{"formula": "Au2 Ga3 Zn1", "sg": "P-4m2, no. 115", "xc": "PET-OMAD-S (machine-learned potential)", "total energy with respect to the Pn-3m-ordered phase [meV atom⁻¹]": 5.055}